{"compound": "a-SiO2 with an OH site density of 4.1 sites/nm²", "system": "reaction O-H* + HfCp(OMe)3 → O-Hf(C5H5)(OMe)2* + MeOH (HfCp(OMe)3 = (cyclopentadienyl)trimethoxohafnium) at a full inhibitor layer of bis(dimethylamino)dimethylsilane (bound by SiMe2(NMe2)2 + H* → SiC4H12N* + C2H7N; 2.1 per nm²), less one molecule per cell,, supercell area of 1.45 nm²", "method": "r²SCAN+rVV10", "remark": "one patch of a glass that a learned potential made; the reference layer relaxed to a lower form; the slab has a lower form", "Bader charge of the reacting H atom at the transition state [e]": 0.65, "Bader charge of the reacting Hf atom at the transition state [e]": 2.53}
{"compound": "amorphous HfO2 with 6.7 OH per nm²", "system": "reaction O-H* + HfCl4 → O-HfCl3* + HCl at a full inhibitor layer of (dimethylamino)trimethylsilane (bound by SiMe3(NMe2) + H* → SiC3H9* + C2H7N; 2.5 per nm²), 1.19 nm² cell", "method": "r²SCAN+rVV10", "remark": "one patch of a glass that a learned potential made", "Bader charge of the reacting H atom at the transition state [e]": 0.43, "Bader charge of the reacting Hf atom at the transition state [e]": 2.57, "Bader charge of the reacting Cl atom at the transition state [e]": -0.46}